Simulation summary

crystal  symmetry  case  functional  remark  result
layered hexagonal (held flat) Al0.75Sc0.25N with Ca on 4.17% of the cation sites and O on 4.17% of the anion sites  -  stress-free, one quasi-random Al34Sc12Ca2N46O2 cell  r2SCAN+rVV10  -  effective number of nearest neighbors of Al 4.4; mean interatomic distance from Al to its bonded neighbors 1.963 Å; effective number of nearest neighbors of Sc 4.8; mean interatomic distance from Sc to its bonded neighbors 2.107 Å; effective number of nearest neighbors of Ca 4.9; mean interatomic distance from Ca to its bonded neighbors 2.216 Å
reaction Cu(P(CH3)3)(Cp)* → Cu(cyclo[CCHCHCHCH])(P(CH3)3)* + H* on Al-terminated θ-CuAl2(001) precovered with 6.6 CH3 per nm²  -  1.83 nm² of surface per periodic cell  r2SCAN+rVV10//rev-vdW-DF2  the same calculation in rev-vdW-DF2 missed its lab check on clean surfaces' barriers; the layer rearranges into a higher form than its reference, and a lower one may exist  transition-state energy referenced to the vapor-phase reactant 0.59 eV
polar o-phase (Pca21) Hf0.5Zr0.5O2 (011) film with 4 layers of metal ions and vacuum on both sides  -  P_s along c, interleaved Hf and Zr atomic layers, H⁺(ads) on the negative surface and OH⁻(ads) on the positive, 1 each per 37 Å² cell  one-shot HSE06 on r2SCAN+rVV10 orbitals and geometries  not checked against measurements; the bare film is only metastable  reaction energy relative to the bare film per pair of charges added to the surfaces, with uptake of H2O (negative if favorable) -3.103 eV
amorphous indium gallium oxide with an atomic In:Ga ratio of 2:1  -  Ga atom (neighbours O at 1.82, 1.84 and 1.90 Å; H at 1.57 Å; nearest metal In at 3.04 Å; 1.57 Å from the defect) at an O vacancy holding one H (charge +1; as H on metal; the missing O was bonded to 2 In and 2 Ga; nearest metals In at 1.9 Å, Ga at 2.0 Å, In at 2.1 Å, Ga at 2.9 Å and Ga at 3.6 Å)  HSE06 ΔSCF on r2SCAN geometries  not checked against measurements; a learned potential made the glass; includes a lasting rearrangement of the glass; without the cell's charged background, about 0.2 eV higher per unit of positive charge  Ga 2p BE shift vs. mean Ga BE of the defect-free film -0.11 eV
MgCl2(10-14)  -  reaction Mg(OH)2* → Mg vacancy + Mg(OH)2(g) at a top Mg atom (originally bonded to 5 Cl), 1.56 nm² cell  ωB97M-V//r2SCAN+rVV10  not checked against measurements  E_des(etch product) 4.90 eV
Sn-doped γ-InSe (space group R3m), 3.12% Sn on the In sublattice, 5.3×10²⁰ cm⁻³  -  bulk layered crystal, periodic array of neutral dopants, site beside 3 Se and 1 In (in its layer's upper half, along z), at the undoped r2SCAN+rVV10 lattice, site symmetry m, no spin-orbit coupling  r2SCAN on r2SCAN+rVV10 geometries  not checked against measurements; another form is close in energy, and other methods may prefer it; its carriers are neither clearly free nor bound  magnetic moment per dopant atom 1 μ_B; on-site magnetic moment of tin 0.11 μ_B; magnetic moment on the nearest neighbors of Sn 0.34 μ_B
AlN  -  pair made of a magnesium dopant on an aluminum site and a sulfur dopant on a nitrogen site, in the q = 0 charge state  r2SCAN  such values missed their lab check, which had only other elements  Al 2p binding-energy shift from the defect-free crystal in the initial-state approximation (average of 3 atoms 2.8 Å from the defect center) 0.29 eV; Al 2p binding-energy shift from the defect-free crystal in the initial-state approximation (average of 2 atoms 3.2 Å from the defect center) -0.23 eV; Al 2p binding-energy shift from the defect-free crystal in the initial-state approximation (average of 3 atoms 3.7 Å from the defect center) -0.20 eV; Al 2p initial-state CLS (binding-energy scale, perfect-crystal reference) of one atom at a distance of 4.3 Å from the defect centre 0.37 eV
SiC  F-43m, cubic  under [100] uniaxial compressive stress  r2SCAN  -  transverse strain perpendicular to the loading direction and to [010] at 24% compressive strain 8.4 %; transverse strain perpendicular to the loading direction and to [010] at 26% compressive strain 9.4 %; transverse strain perpendicular to the loading direction and to [010] at 28% compressive strain 10.3 %; transverse strain perpendicular to the loading direction and to [010] at 30% compressive strain 11.2 %
scission of the Si-N bond of SiF3-NHSiH3 (a Si3N4 model cluster) by OH⁻ in aqueous solution  -  explicit solvation by 4 further H2O, 1 mol dm⁻³ etchant, by an associative mechanism  r2SCAN-D4/SMD//B3LYP-D4  this method missed its lab check; in ωB97M-V/SMD it lies below a neighboring minimum, so is no barrier from that side  TS3 free energy referenced to the free reactants (H transfer, 25 °C) -33.4 kJ mol⁻¹; ΔG‡ of TS4 (Si–N bond scission) measured from the separated reactants at 25 °C -41.7 kJ mol⁻¹
HfO2  Pca2_1, orthorhombic  pair made of an yttrium dopant on a hafnium site and a zirconium dopant on a hafnium site, charge +1, spin 1, about C1 symmetry, nucleus: Hf with 7 O at 2.02 to 2.18 Å, 2.18 Å from the atom with the most spin  HSE06  the electron may be partly the host's own; the isotropic part lacks core polarization  principal component of A(¹⁷⁷Hf) with the smallest absolute value -13.9 MHz; principal component of A(¹⁷⁷Hf) with the second-largest magnitude -14.6 MHz; ¹⁷⁷Hf principal hyperfine coupling constant (largest in magnitude) -15.3 MHz
ferroelectric LiTaO3  R3c  Ba on Ta's site  HSE06  -  highest stable charge state 3 e; lower end of the stable charge-state range -3 e
amorphous gallium zinc oxide with an atomic Ga:Zn ratio of 5:1  -  Ga atom (bonded to 4 O at 1.79 to 1.89 Å) (the higher in coupling of 2 such), defect-free, melt-quenched sample 3  r2SCAN  such values missed their lab check; a learned potential made the glass  ⁷¹Ga quadrupole coupling C_Q (eQV_zz/h) -20.4 MHz; electric field gradient asymmetry parameter 0.28
wurtzite ZnO doped with 8.33% Ca on the cation sites  -  (0001) epitaxial film, -2% biaxial strain, alloy modeled by one Zn44Ca4O48 SQS, polarization reversal of 48 formula units along the lowest path found without constraints  LDA  not checked against measurements  polarisation switching barrier 64.2 meV per formula unit
reaction Cu(dmap)2(g) + [Al(N(CH3)2)3]2(g) → Cu(s) + 2 Al(N(CH3)2)2(dmap)(g) + 2 CH3NCH2(g) + H2(g)  -  dmap: 1-dimethylamino-2-propoxide  optB88-vdW//rev-vdW-DF2  this method missed its lab check, putting depositions too far uphill  reaction energy (electronic) 0.36 eV; Gibbs free energy of reaction at 200 °C and 1 bar partial pressure of each gas -2.42 eV; Gibbs free energy of reaction at 300 °C and 1 bar partial pressure of each gas -2.92 eV; Gibbs free energy of reaction at 400 °C and 1 bar partial pressure of each gas -3.41 eV
clean (0001) surface of ruthenium  -  C atom (bonded to 3 H and N; one of 3 alike) of intact adsorbed AlH3(NMe3), surface concentration Γ = 0.99 nm⁻²  r2SCAN ΔSCF on r2SCAN+rVV10 geometries  not checked against measurements; the hole is probably overscreened in this small cell; a charge-transfer final state, so the main line may lie higher  core-level C 1s binding-energy shift (relative to C bonded to 3 H and N in gaseous AlH3(NMe3), after adding the adsorbate-free surface's work function) 0.50 eV; final-state (screening) part of the C 1s shift (relative to C bonded to 3 H and N in gaseous AlH3(NMe3), after adding the adsorbate-free surface's work function) -1.53 eV
a single Ti adatom on monolayer WS2 under 1.5% of biaxial tension  -  -  HSE06//r2SCAN+rVV10  the same calculation in r2SCAN+rVV10 missed its lab check on barriers  hopping diffusion barrier E_hop along the lowest-barrier direction 0.439 eV